Computed values

otherwise H-saturated Ge(110), reaction SnH3* + H* → SnH2* + H2(g) (elimination from an adsorbed fragment; the group's H leaves with the other site's H) at two bonded surface atoms (Ge-SnH3 and Ge-H), 1.36 nm² slab cell by r²SCAN+rVV10 -> H-H distance at the transition state (a bond that the reaction forms) 0.83 Å, Sn-H distance at the transition state (a bond that the reaction breaks) 2.23 Å, Ge-H distance at the transition state (a bond that the reaction breaks) 2.14 Å, lower bound on the transition state's imaginary frequency 108 cm-1
otherwise unpassivated AlSb(110) surface, reaction H* + H* → H2(g) (recombinative desorption) at two bonded surface atoms (Al-H and Sb-H), 1.61 nm² slab cell by r²SCAN+rVV10 -> H-H distance at the transition state (a bond that the reaction forms) 1.27 Å, Al-H distance at the transition state (a bond that the reaction breaks) 1.66 Å, Sb-H distance at the transition state (a bond that the reaction breaks) 1.96 Å, lower bound on the transition state's imaginary frequency 904 cm-1